First-principles data

Within optB88-vdW, NbSi4Ti3 [Pm] is found to have an atomic volume of 15.1 Å3/atom. SrMgZn2Ge2 [P-3m1] was studied in r2SCAN, where its formation energy equals -0.38 eV atom⁻¹. Within AM05, Co2FeGe [P4/mmm] is found to have a density of states within about 0.4 eV of the Fermi energy of 0.979 states/eV per atom, a degree of spin polarisation around E_F of -59.96 % and a largest local magnetic moment (spin contribution) of 2.701 Bohr magnetons. ordered Sn0.25Ge0.75S0.5Se0.5 [R3m] (at 1.5 GPa) was studied in PBEsol, where its relative volume variation equals -2.833 %.